| crystal | space group | case | method | remark | result | measured |
|---|---|---|---|---|---|---|
| tetragonal MgCu2SiTe4 | I-42m | - | DFT (PBEsol) | - | elastic constant C13 44.71 GPa; elastic constant C33 69.04 GPa; elastic constant C44 28.19 GPa; Poisson's ratio (Hill average) 0.329; longitudinal speed of sound in a polycrystal 3.947 km/s; transverse speed of sound in a polycrystal 1.995 km/s | - |
| cubic TaCu3 | Fm-3m | - | DFT (PBEsol) | - | bulk modulus 195 GPa | - |
| rhombohedral MgSnCl6 | R-3 | - | r2SCAN meta-GGA | - | calculated smallest direct gap 2.861 eV | - |
| trigonal CdGeTeO6 | P312 | - | r2SCAN meta-GGA | without LO-TO splitting | highest zone-center phonon frequency 716 cm⁻¹ | - |
| VPt3 | Pm-3m | +1% uniaxial strain along [111] | r²SCAN+SOC | - | density of states within about 0.2 eV of the Fermi level 0.935 states/eV per atom; largest spin moment on one atom 1.682 μB; largest orbital moment on one atom, in size 0.047 μB | unstrained VPt3 (phase not stated): ordered moment = 1 μB (for V, 1.7 K, atomically ordered) |
| Mg2ZnN2 | C2/m | - | DFT (PBEsol) | - | calculated smallest direct gap 0.599 eV | - |
| monoclinic CuBSe2 | C2/m | - | optB88-vdW | doubtful: it includes the strain energy of another functional's geometry | formation energy -0.08 eV per atom | - |
| trigonal MgCu3In2 | P-3m1 | - | DFT (PBEsol) | - | formation energy -0.01 eV per atom | - |
| orthorhombic CsRb2AgF4 | Imm2 | - | r2SCAN meta-GGA | - | formation energy -2.41 eV per atom | - |
| Cd5SSe3Te | R3m | -2.4% uniaxial strain along [11-20] | PBE0+SOC | - | calculated band gap 1.07 eV | - |
| tetragonal NbRhCo2 | P4/mmm | - | DFT (PBEsol) | - | lattice constant a 3.701 Å; lattice constant c 3.641 Å; density 10.45 g/cm³; mean distance to the nearest neighbour 2.596 Å | - |
| ScTiAu2 | P4/mmm | - | r2SCAN meta-GGA | - | volume 18.3 Å³ per atom | - |
| trigonal Ba3SSe2 | P-3m1 | - | GLLB-SC | - | mean electron effective mass 0.44 electron masses | - |
| rhombohedral Cd4Se3Te | R-3m | - | DFT (PBEsol) | - | lowest optical phonon at the zone centre (negative if imaginary) 39.47 cm⁻¹ | - |
| K2InGaH4 | Amm2 | - | rSCAN | doubtful | hole mass (harmonic mean over directions) 0.176 m_e | - |
| trigonal Mg2SnS3 | P-3m1 | - | DFT (PBEsol) | without LO-TO splitting | highest zone-center phonon frequency 344 cm⁻¹ | - |
| rhombohedral BaSrTe2 | R-3m | uniaxially strained by +1.5% along [11-20] | SG4 | - | energy relative to the unstrained cell 0.995 meV/atom; uniaxial stress, positive in tension 0.564 GPa | - |
| rhombohedral AlB4N4P | R3m | strained +2.4% in shear between [11-20] and [1-100] | rVV10 | - | density of states within about 0.2 eV of the Fermi level 0.024 states/eV per atom | - |
| Kr | P63/mmc | at 1 GPa | r²SCAN+D3(BJ) | - | volume 39.0 Å³ per atom | - |
| cubic SrCaZnGa | F-43m | - | HSE06 hybrid DFT | - | density of states within about 0.2 eV of the Fermi level 0.515 states/eV per atom; shear modulus (Hill average) 21.18 GPa; Young's modulus (Hill average) 52.13 GPa; elastic constant C11 47.67 GPa; elastic constant C12 24.59 GPa; elastic constant C44 31.77 GPa | - |
| tetragonal LiCuIn2Se4 | I-42m | - | DFT-LDA | - | volume 24.4 Å³ per atom | - |
| orthorhombic SiCN2 | Pmn21 | (001) plane strained biaxially by +1% | HSE06 hybrid DFT | - | calculated smallest direct gap 3.480 eV | - |
| hexagonal Zr6PtBi2 | P-62m | - | SevenNet-l3i5 (machine-learned potential) | - | volume 23.1 Å³ per atom | - |
| orthorhombic TaRh | Pnma | - | DFT (PBEsol) | - | volume 15.6 Å³ per atom | - |
| trigonal Hf2PtS2Se4 | P3m1 | - | r²SCAN+rVV10 | - | mean electron effective mass 0.54 electron masses | - |
| tetragonal PtCo2Pd | P4mm | - | vdW-DF-cx | - | net magnetic moment 1.01 μB per atom | - |
| tetragonal RuCuSn | P4/nmm | - | MS-B86bl | - | volume 15.2 Å³ per atom | - |
| rhombohedral Nb2GaAl3 | R-3m | keeping the Hf2GaAl3 lattice | r2SCAN meta-GGA | - | density of states within about 0.2 eV of the Fermi level 0.607 states/eV per atom | - |
| monoclinic AlNbO4 | - | - | HSE06 hybrid DFT | doubtful: it includes the strain energy of another functional's geometry | formation energy -2.95 eV per atom | - |
| tetragonal MgZr2Si | P4/mmm | - | DFT (PBEsol) | without LO-TO splitting | highest zone-center phonon frequency 330 cm⁻¹ | - |
| rhombohedral InGa3P3Sb | R3m | (0001) plane strained biaxially by -0.5% | r²SCANh | - | calculated band gap 0.51 eV | - |
| tetragonal Al2SiSe | I-42d | - | r2SCAN meta-GGA | - | mean electron effective mass 0.36 electron masses | - |